Calculated properties

crystal  space group  functional  shear modulus of elasticity [GPa]  elastic modulus [GPa]
TaNi₂Cu  I4/mmm, tetragonal  r²SCAN  76  204
Ni₃O₂(BO₃)  Pbam, orthorhombic  r2SCAN+U  76  201
CdSn₄S₈  F4̄3m, cubic  r2SCAN+U  12  33
KTe4  P21/c  r2SCAN+rVV10  8  20
Ba₆Mg₁₉In₄  P1, triclinic  r²SCAN  23  55
Ga5As3S3  Pmm2  r2SCAN+rVV10  31  77
ordered Cd₀.₇₅Zn₀.₂₅O  R3̄m, rhombohedral  r2SCAN+rVV10  53  142
Os₂Ir₃Pd₂  R3̄m, rhombohedral  r²SCAN  154  397
HoZnPO  R3̄m, rhombohedral  r2SCAN+rVV10  65  165
MnCr₂N₃  P6₃22, hexagonal  r²SCAN  151  376
Ni₉Pd₂B₁₀  C2/m, monoclinic  PBEsol  101  270
Mg₂Be₁₇  R3̄m, rhombohedral  r²SCAN  95  219
ZnReSbO₇  P3̄, trigonal  r2SCAN+rVV10  31  79
SrAu₂O₄  P4₂/mmc, tetragonal  r2SCAN+rVV10  31  79
In₂Si₂O₅  Fm3̄m, cubic  r²SCAN  15  40
Cs4Hf5O12  P-3m1  r2SCAN+rVV10  42  109
Cu₂S₃  P3m1, trigonal  r²SCAN  23  65
LaHI₂  P6₃/mmc, hexagonal  r2SCAN+rVV10  14  35
hafnium(IV) iodide  C2/c, monoclinic  r2SCAN+rVV10  7  19
BiW₂S₄Cl₂F  P1, triclinic  r²SCAN  13  33
ZrTa₂AlC₂  P6₃/mmc, hexagonal  r²SCAN  149  360
ScTi₂TaC₄  R3̄m, rhombohedral  r²SCAN  185  445
tungsten sulfide selenide  P3̄m1, trigonal  r2SCAN+rVV10  40  98
PaPt₂In  Amm2, orthorhombic  r²SCAN  21  60